Calculated properties

Within r2SCAN+rVV10, trigonal In4AsSe (P-3m1, no. 164) is found to have a formation energy per atom of -0.29 eV/atom.
Within HSE06+D3, tetragonal AuBTe2 (I-42d, no. 122) is found to have an ε_s of 13.8.
tetragonal palladium platinum sulfide PdPt3S4 (P42/m, no. 84) (temperature: 300) was studied in Boltzmann equation in r2SCAN, where its r²SCAN-calculated mean κ_ph at room temperature equals 26.2 W m⁻¹ K⁻¹, its lowest directional κ_L at room temperature (r2SCAN, phonon BTE) equals 25.39 W m⁻¹ K⁻¹, its κ_L anisotropy (max/min) at room temperature from the r²SCAN phonon BTE equals 1.10, its average phonon broadening relative to mode frequency at room temperature from the BTE with the r2SCAN functional equals 0.21 % and its off-diagonal fraction κ_OD/κ_L at room temperature (BTE, r2SCAN) equals 0.40 %.
K2NiF4-type Ba2RuO4 was studied in r2SCAN+DMFT at 600 K, where its sensitivity of the electrical resistivity to a factor-of-ten decrease in the assumed scattering rate equals 31 % and its κ_e(600 K) from paramagnetic DMFT equals 3.7 W m⁻¹ K⁻¹.